DFT results

According to HSE, Pb5Se4Te (C2/m) (at 0.5 GPa) has a computed bandgap of 0.90 eV.
At the rev-vdW-DF2 level, MnSnN2 (P3m1) (+0.75% biaxial strain in the (0001) plane) shows an average volume per atom of 14.9 Å^3/atom.